* CuHgTe2 (I-42d): r²SCAN+rVV10 volumetric mass density 7.44 g/cm^3, energy above the lowest-energy combination of other phases 27 meV atom⁻¹, cohesive energy per atom 2.56 eV per atom, DOS at the Fermi level 0.61 per eV per atom
* ScIr2In (Fm-3m): DFT (r2SCAN) volumetric mass density 13.68 g/cm^3, cohesive energy per atom 5.90 eV per atom, DOS at the Fermi level 0.113 per eV per atom
* LiMnO(PO4) (P-1): r²SCAN+U volumetric mass density 3.61 g/cm^3, energy above the lowest-energy combination of other phases 18 meV atom⁻¹
* TiV2Mo (Immm): r²SCAN+rVV10 volumetric mass density 6.96 g/cm^3, energy above the lowest-energy combination of other phases 39 meV atom⁻¹, cohesive energy per atom 5.24 eV per atom, DOS at the Fermi level 1.06 per eV per atom
* Cu2ZrTe3 (C2/m): r²SCAN+rVV10 volumetric mass density 6.70 g/cm^3, cohesive energy per atom 4.22 eV per atom, DOS at the Fermi level 0.025 per eV per atom
* L21 Ru2FeSn: r²SCAN+rVV10 volumetric mass density 10.68 g/cm^3, energy above the lowest-energy combination of other phases -44 meV atom⁻¹, cohesive energy per atom 5.57 eV per atom, DOS at the Fermi level 0.46 per eV per atom
* Sn2SiSe6 (Ibam): r²SCAN+rVV10 volumetric mass density 4.47 g/cm^3, energy above the lowest-energy combination of other phases 80 meV atom⁻¹, cohesive energy per atom 3.49 eV per atom
* Zr2GeN (P63/mmc): DFT (r2SCAN) volumetric mass density 7.04 g/cm^3, energy above the lowest-energy combination of other phases 138 meV atom⁻¹, cohesive energy per atom 6.29 eV per atom, DOS at the Fermi level 0.39 per eV per atom
* TlBiO3 (R3c): rev-vdW-DF2 volumetric mass density 9.75 g/cm^3, energy above the lowest-energy combination of other phases 18 meV atom⁻¹
* K5CuAs2 (P63/mmc): r²SCAN+rVV10 volumetric mass density 2.60 g/cm^3, energy above the lowest-energy combination of other phases -3 meV atom⁻¹, cohesive energy per atom 2.32 eV per atom
* NiNb2O6 (nickel(II) niobate) (P-1): r²SCAN+U volumetric mass density 5.06 g/cm^3, energy above the lowest-energy combination of other phases 79 meV atom⁻¹
* Heusler Co2ZrSn: DFT (r2SCAN) volumetric mass density 8.87 g/cm^3, energy above the lowest-energy combination of other phases -39 meV atom⁻¹, cohesive energy per atom 5.00 eV per atom, DOS at the Fermi level 0.19 per eV per atom; vs experiment: density = 8.99 g/cm³ (AlCu2Mn type, X-ray density)
* Rh5Te8 (P-3m1): r²SCAN+rVV10 volumetric mass density 8.49 g/cm^3, energy above the lowest-energy combination of other phases 26 meV atom⁻¹, cohesive energy per atom 4.21 eV per atom, DOS at the Fermi level 0.67 per eV per atom
* 2H-tungsten(IV) selenide: r²SCAN+D4 volumetric mass density 9.08 g/cm^3, energy above the lowest-energy combination of other phases -617 meV atom⁻¹; vs experiment: density = 9.2 g/cm³ (hexagonal, 298 K)
* Hf5NiAs3 (P63/mcm): DFT (r2SCAN) volumetric mass density 12.39 g/cm^3, energy above the lowest-energy combination of other phases 141 meV atom⁻¹, cohesive energy per atom 5.82 eV per atom, DOS at the Fermi level 0.62 per eV per atom
* Hf4TaN4 (I4/m): DFT-PBEsol volumetric mass density 14.26 g/cm^3, energy above the lowest-energy combination of other phases 48 meV atom⁻¹, DOS at the Fermi level 0.30 per eV per atom